the (11-28)[1-100] symmetric tilt grain boundary in hcp Ru; RPBE (remark: not checked against measurements); work of separation 3.74 J/m²